Si dangling bond (backed by two N and one O) with Sb in place of the Si near the interface of SiO2 on Si3N4, 0.7 Å into the amorphous Si3N4 from interface 2 by DFT-HSE06 (remark: one site in one model; shallow levels aren't counted) => stable defect charge at EF − EV = 0, with EV that of a-Si3N4 0.00 e, defect charge state with the Fermi level at the conduction band edge of amorphous Si3N4 -2 e